Q: What does r²SCAN+D3(BJ) give for LaFBr2 (P63/mmc) (-0.75% uniaxial strain along [11-20])?
A: The energy difference ΔE with respect to the unstrained lattice is 0.356 meV/atom and the uniaxial stress σ (positive in tension) is -0.566 GPa.

Task: estimate the DFT-LDA result for MgTiRhTl (F4̄3m).
Answer: incompressibility 140 GPa

Q: What does vdW-DF3-opt2 give for ZnHg₃S₄ (Amm2)?
A: The cell volume per atom is 25.6 Å3/atom.

Task: estimate the GGA-PBEsol result for Cd₂HgZnSe₃S (Pmm2) ((001) in-plane biaxial strain of +1.2%).
Answer: cell volume per atom 25.9 Å3/atom

Q: What does r²SCAN give for Al₅AsSb₄ (Imm2)?
A: The cell volume per atom is 28.0 Å3/atom.

Q: What does rSCAN give for Pd2AuZn3 (P4/mmm) (remark: doubtful: it relaxed to a cell whose proportions differ from the given one's by over 8%)?
A: The calculated bandgap energy is 0.00 eV.

Q: What does EAM (force field) give for PtCu₂Al (I4̄m2)?
A: The elastic stiffness constant C44 is 60.90 GPa, the Poisson's ratio from the Hill-averaged bulk and shear moduli is 0.370, the longitudinal sound velocity v_l (polycrystalline) is 3.999 km/s, the S-wave velocity of the polycrystalline material is 1.816 km/s and the Debye temperature from elastic constants is 258.3 K.

Q: What does GGA-PBEsol give for MnCo₅As (P4/mmm) (remark: doubtful)?
A: The softest optical mode frequency at q = 0 (negative if unstable) is 179.7 cm^-1.